DFT results

intermetallic TiMoRuPt in Pmmm by GGA-PBEsol -> heat of formation -0.41 eV/atom
Cs$_2$NbO$_3$F in I4mm by SevenNet-0 (machine-learned potential) -> heat of formation -2.46 eV/atom
intermetallic CoRh$_4$Al$_5$ in P4/m by r2SCAN meta-GGA -> heat of formation -1.03 eV/atom
LaScTa₂O₈ (lanthanum scandium tantalum oxide) in C2 by HSE06 hybrid DFT -> heat of formation -3.27 eV/atom
Pb$_4$Bi$_2$O (lead bismuth oxide) in I4/mmm by r2SCAN meta-GGA -> heat of formation -0.26 eV/atom
Hf$_2$TiN (hafnium titanium nitride) in Immm by DFT-LDA (remark: doubtful: it includes the strain energy of another functional's geometry) -> heat of formation -1.24 eV/atom
Ba$_2$GeSe$_4$ in Ama2 by optB88-vdW (remark: doubtful: it includes the strain energy of another functional's geometry) -> heat of formation -1.39 eV/atom
ZrNb$_2$MoS$_8$ (zirconium niobium molybdenum sulfide) in P3m1 by r2SCAN meta-GGA (remark: doubtful: it includes the strain energy of another functional's geometry) -> heat of formation -1.22 eV/atom
Ba$_6$Se$_3$Te$_2$S in C2/m by HSE06 hybrid DFT -> heat of formation -2.19 eV/atom
MgAu$_2$SiSSe$_3$ in Cm by MACE-MPA-0 (machine-learned potential) -> heat of formation -0.42 eV/atom
In$_5$N$_4$P in R3m by GGA-PBEsol -> heat of formation 0.06 eV/atom
Pt3SSe5 in R3 by HSE06+D3(BJ) (remark: doubtful: it relaxed to a cell whose proportions differ from the given one's by over 8%) -> heat of formation -0.48 eV/atom
WMoGe4 in C2/m by r2SCAN meta-GGA -> heat of formation 0.01 eV/atom
Pr$_2$Mn$_4$Si$_3$Ge in Amm2 by MS1 (remark: doubtful: it includes the strain energy of another functional's geometry) -> heat of formation -0.52 eV/atom
Rb$_2$AuF (rubidium gold fluoride) in R-3m by SevenNet-l3i5 (machine-learned potential) -> heat of formation -1.43 eV/atom
ScTi$_2$RuN (scandium titanium ruthenium nitride) in I4/mcm by rSCAN -> heat of formation -1.08 eV/atom